DFT results

Si-site Fe in the core of the 90° Si-core Shockley partial in silicon carbide (space group F-43m) (Burgers vector 1/6⟨112⟩, line along ⟨110⟩, glide plane (111), core structure: glide set, with the double-period reconstruction, one defect per 12.3 Å of line) was studied in HSE06 on r²SCAN geometries (remark: not checked against measurements), where its bulk defect level (+1/0) above E_v equals 0.57 eV and its bulk defect level (0/-1) above E_v equals 0.97 eV.